First-principles data

pristine Ta(110) surface, reaction Si2H6 → SiH3* + SiH3* (dissociative adsorption), 1.23 nm² cell
functional: r²SCAN+rVV10
remark: other bonds change too
zero-point vibrational contribution to the energy of reaction, with the separated reactants as the zero of energy and the product as the final state: -0.05 eV

bare Si0.5Ge0.5(100) with buckled dimers (p(2×2)), etch step (*Ge)2(*SiCl)GeCl → the surface without it + GeCl2(g) (GeCl2 leaving, with its neighbour's Cl; once the site has reacted with 1 Cl2), 1.22 nm² cell
functional: r²SCAN+rVV10
remark: for the first to leave a perfect terrace; one random arrangement of the alloy
zero-point correction to the reaction energy to the separated products: -0.10 eV

clean Ge(001) 2×1, reaction Al(CH3)3(g) → Al(CH3)2* + CH3* (dissociative adsorption; the two halves go to the two atoms of one dimer) at whichever two nearby dimer atoms give the lowest path (bare Ge and bare Ge), 2.56 nm² cell
functional: r²SCAN+rVV10
zero-point vibrational contribution to the energy of reaction, with the separated reactants as the zero of energy and the product as the final state: 0.08 eV

pristine Cu(110) surface, reaction CoCp(CO)2 → Co(C5H5)(CO)* + CO* (dissociative adsorption), 1.08 nm² cell
functional: r²SCAN+rVV10
zero-point vibrational contribution to the energy of reaction, with the separated reactants as the zero of energy and the product as the final state: -0.08 eV

H-covered Si(111) with one adatom bound to each topmost Si, etch step (*Si)2SiBr2 → the surface without it + SiBr2(g) (SiBr2 leaving; once the site has reacted with 1 HBr), 1.15 nm² cell
functional: r²SCAN+rVV10
zero-point correction to the reaction energy to the separated products: -0.09 eV